Calculated properties

crystal & symmetry & case & functional & remark & ionisation energy [eV] \\
\hline
perovskite YScO3(112) surface & - & - & r2SCAN & - & 6.41 \\
Bi3SbO7(110) surface & P-1 & - & r2SCAN & - & 4.97 \\
HfGeO4(100) surface & I4_1/amd & - & r2SCAN & - & 7.55 \\
Tl3HoS3 & P21/m & (001) surface & r2SCAN+rVV10 & 4f levels left out & 4.64 \\
2H-AgAlO2(10-10) surface & - & - & r2SCAN+rVV10 & - & 5.38 \\
silver zinc aluminum sulfide (AgZn2AlS4) & I-42m & (102) surface & r2SCAN & - & 6.07 \\
lead sulfide (PbS2) & P-3m1 & (0001) surface & r2SCAN+rVV10 & - & 6.85 \\
strontium silver oxide (Sr2Ag2O5) & Pna2_1 & (110) surface & r2SCAN+U+rVV10 & - & 4.20 \\
SbPS4(011) surface & P-1 & - & r2SCAN+rVV10 & - & 6.32 \\
C18H10O3NSF5(001) surface & P2_1 & - & r2SCAN+rVV10 & - & 5.58 \\
orthorhombic BaCl2(011) surface & - & - & r2SCAN & - & 7.31 \\
Ga2SiTe(110) surface & I-42d & - & r2SCAN & - & 4.97 \\
BaSrSiO4(10-1) surface & P2_1/m & - & r2SCAN & - & 4.13 \\
calcium tin fluoride (CaSnF6) & Fm-3m & (100) surface & r2SCAN & - & 9.68 \\
BaMnF6 & R-3m & (11-20) surface & r2SCAN+U & - & 9.11 \\
Rb2Li2SiO4(101) surface & P-1 & - & r2SCAN & - & 3.74 \\
half-Heusler LiMgSb & F-43m & (110) surface & r2SCAN & - & 4.61 \\
ordered Sr0.25Ca0.75O(021) surface & Cmmm & - & r2SCAN & - & 4.02 \\
CaGeN(13-1) surface & C2/m & - & r2SCAN & - & 2.92 \\
K2TeS4(110) surface & C2/m & - & r2SCAN+rVV10 & - & 3.92 \\
cesium indium iodide (Cs4InI5) & I4 & (130) surface & r2SCAN+rVV10 & - & 4.75 \\
ZnBeSi2N4(010) surface & Pc & - & r2SCAN & - & 5.81 \\
ZnBe2Te3 & Cc & (010) surface & r2SCAN+rVV10 & - & 5.44 \\
PtSbS(100) surface & P2_13 & - & r2SCAN & - & 5.02 \\
BaSiO3(001) surface & P-1 & - & r2SCAN & - & 5.32 \\
ZnInAlO4 & Cmcm & (110) surface & r2SCAN & - & 6.40 \\
CF4(10-1) surface & C2/c & - & r2SCAN+D4 & - & 10.86 \\
Ag2GeSeS2(100) surface & Cmc2_1 & - & r2SCAN+rVV10 & - & 5.75 \\
SiTe2 & Ibam & (110) surface & r2SCAN+rVV10 & - & 5.18 \\
AlSiSe & R-3m & (0001) surface & r2SCAN & - & 5.23 \\
Ba3Sn2 & P43212 & (102) surface & r2SCAN & - & 2.11 \\
silver manganese fluoride (AgMnF6) & P-1 & (010) surface & r2SCAN+U & - & 9.18 \\